First-principles data

According to HISS, V on Si's site near the interface of nitrided SiO2 on the polar faces of 4H-SiC (d = 3.1 Å into 4H-SiC, interface 1, 4H-SiC (0001) (Si face)/nitrided SiO2) (remark: one site in one model) has a thermodynamic transition level ε(+1/0) relative to the 4H-SiC valence band maximum of 0.70 eV and a thermodynamic transition level ε(0/-1) relative to the 4H-SiC valence band maximum of 1.75 eV.